## bare NiSi (010) substrate (Pnma axes, b < a, c), I atom (bonded to Si, and to 2 Ni of the surface) of intact adsorbed SiI4, adsorbed at an areal density of 0.89/nm²
r²SCAN ΔSCF on r²SCAN+rVV10 geometries results
remark: not checked against measurements; the thin slab distorts; the surface is metastable, as it has a lower form; partly dissociated, with a bond stretched by over 18%; at best metastable, as a reacted form is lower
core-level I 3d5/2 binding-energy shift (relative to I bonded to Si in gaseous SiI4, after adding the adsorbate-free surface's work function): -2.35 eV
initial-state part of the I 3d5/2 shift (relative to I bonded to Si in gaseous SiI4, after adding the adsorbate-free surface's work function): 0.24 eV
final-state (screening) part of the I 3d5/2 shift (relative to I bonded to Si in gaseous SiI4, after adding the adsorbate-free surface's work function): -2.59 eV

## uncovered (0001) face of cobalt, I atom (bonded to 3 Co of the surface; one of 4 alike) of reacted SiI4 (split into Si (on Co) and 4 × I (on Co)), adsorbed at an areal density of 1.19/nm²
PBEsol ΔSCF on r²SCAN+rVV10 geometries results
remark: not checked against measurements; other products may be lower
core-level I 3d5/2 binding-energy shift (relative to I bonded to Si in gaseous SiI4, after adding the adsorbate-free surface's work function): -1.88 eV

## dimerized Si(100) (2×1) fully covered by NH₂/H pairs, one per dimer, with the NH₂ groups in line along one side of the row, I atom (bonded to Si) of intact adsorbed SiH2I2, adsorbed at an areal density of 0.85/nm²
HSE06 ΔSCF on r²SCAN+rVV10 geometries results
remark: not checked against measurements; at best metastable, as a reacted form is lower
core-level I 3d5/2 binding-energy shift (relative to I bonded to Si in gaseous SiH2I2): -2.41 eV

## hydroxylated monoclinic HfO2(-111), with 2.3 terminal OH and 2.3 bridging OH per nm², I atom (bonded to Ti) of intact adsorbed TiI4, coverage 0.76 per nm²
r²SCAN ΔSCF on r²SCAN+rVV10 geometries results
remark: not checked against measurements; a bond of the surface opens
core-level I 3d5/2 binding-energy shift (relative to I bonded to Ti in gaseous titanium tetraiodide): -1.59 eV
initial-state part of the I 3d5/2 shift (relative to I bonded to Ti in gaseous titanium tetraiodide): -0.66 eV
final-state (screening) part of the I 3d5/2 shift (relative to I bonded to Ti in gaseous titanium tetraiodide): -0.93 eV